Computed values

Buckingham (force field) predicts that orthorhombic TiO2 [No. 62] (remark: doubtful: it relaxed to a cell whose proportions differ from the given one's by over 8%) has a total energy with respect to the anatase phase of 242.9 meV/atom.